According to PET-OMat-S (machine-learned potential), GdPt5 in P6/mmm has a shear modulus (Hill average) of 76.93 GPa, a Young's modulus (Hill average) of 202.0 GPa, an elastic constant C11 of 265.2 GPa, an elastic constant C12 of 130.5 GPa, an elastic constant C13 of 120.4 GPa and an elastic constant C33 of 354.0 GPa. According to SevenNet-0 (machine-learned potential), TaAgCo2 in P4/mmm has a shear modulus (Hill average) of 42.37 GPa, a Young's modulus (Hill average) of 117.3 GPa, an elastic constant C11 of 216.5 GPa, an elastic constant C12 of 116.0 GPa, an elastic constant C13 of 165.6 GPa and an elastic constant C33 of 228.6 GPa. At the DFT-PBEsol level, wurtzite AlP in P63mc shows a shear modulus (Hill average) of 44.30 GPa, a Young's modulus (Hill average) of 113.6 GPa, an elastic constant C11 of 152.4 GPa, an elastic constant C12 of 61.01 GPa and an elastic constant C13 of 45.69 GPa. According to MACE-MPA-0 (machine-learned potential), Y2Tl5In in I4/mmm has a shear modulus (Hill average) of 23.02 GPa, a Young's modulus (Hill average) of 59.84 GPa, an elastic constant C11 of 85.58 GPa, an elastic constant C12 of 25.52 GPa, an elastic constant C13 of 38.85 GPa and an elastic constant C33 of 70.91 GPa. At the PET-OMat-S (machine-learned potential) level, Ta3Ni8Al in R3m shows a shear modulus (Hill average) of 84.81 GPa, a Young's modulus (Hill average) of 224.5 GPa, an elastic constant C11 of 336.1 GPa, an elastic constant C12 of 156.1 GPa, an elastic constant C13 of 144.4 GPa and an elastic constant C33 of 348.2 GPa. At the PET-OMat-S (machine-learned potential) level, Ag6InSn in P4/mmm shows a shear modulus (Hill average) of 13.04 GPa, a Young's modulus (Hill average) of 36.97 GPa, an elastic constant C11 of 81.83 GPa, an elastic constant C12 of 70.04 GPa, an elastic constant C13 of 71.57 GPa and an elastic constant C33 of 80.81 GPa. According to PET-OMat-S (machine-learned potential), Mg5HgSe5Te in P3m1 has a shear modulus (Hill average) of 14.06 GPa, a Young's modulus (Hill average) of 37.95 GPa, an elastic constant C11 of 62.84 GPa, an elastic constant C12 of 35.10 GPa, an elastic constant C13 of 29.36 GPa and an elastic constant C33 of 65.46 GPa. At the SevenNet-l3i5+D3(BJ) (machine-learned potential) level, Ga4TeSeS2 in P3m1 shows a shear modulus (Hill average) of 10.26 GPa, a Young's modulus (Hill average) of 27.37 GPa, an elastic constant C11 of 60.04 GPa, an elastic constant C12 of 25.31 GPa, an elastic constant C13 of 12.76 GPa and an elastic constant C33 of 37.36 GPa. According to SevenNet-l3i5 (machine-learned potential), WMoO6 in P4/mmm has a shear modulus (Hill average) of 110.3 GPa, a Young's modulus (Hill average) of 280.6 GPa, an elastic constant C11 of 553.5 GPa, an elastic constant C12 of 34.20 GPa, an elastic constant C13 of 33.10 GPa and an elastic constant C33 of 541.6 GPa. According to DFT-r2SCAN, MgO in F-43m has a shear modulus (Hill average) of 50.20 GPa, a Young's modulus (Hill average) of 132.8 GPa, an elastic constant C11 of 154.4 GPa, an elastic constant C12 of 110.5 GPa and an elastic constant C44 of 86.43 GPa. As measured, MgO (Fm-3m) has a Young's modulus of 332 GPa (298 K, Irtran 5). As measured, MgO (periclase, Fm-3m) has a shear modulus of 131 GPa (298 K, isotropic aggregate (VRH)). According to DFT (LDA), MgTe in Fm-3m has a shear modulus (Hill average) of 34.31 GPa, a Young's modulus (Hill average) of 83.91 GPa, a Poisson's ratio (Hill average) of 0.223, a longitudinal speed of sound in a polycrystal of 4.404 km/s, a transverse speed of sound in a polycrystal of 2.631 km/s and an elastic Debye temperature of 294.7 K. At the MACE-MPA-0 (machine-learned potential) level, IrNiGeSi in Pm shows a shear modulus (Hill average) of 72.51 GPa and a Young's modulus (Hill average) of 190.5 GPa.